Computed values

diamond cubic silicon (space group No. 227), Zn interstitial, ground-state configuration in each charge state
functional: DD-r2SCAN
principal value of the isotropic elastic dipole tensor, P, for q = +2 and EF = E_VBM (positive = expansive): 6.5 eV

B2 nickel monoaluminide (space group No. 221), Al on the Ni site
functional: r²SCAN
remark: not checked against measurements
isotropic elastic dipole (positive for lattice expansion): 7.3 eV

fcc aluminum, He interstitial, ground-state configuration along the migration path
functional: r²SCAN
remark: a rival form or path lies close; the same calculation in PBEsol missed its lab check
isotropic elastic dipole (positive for lattice expansion): 7.6 eV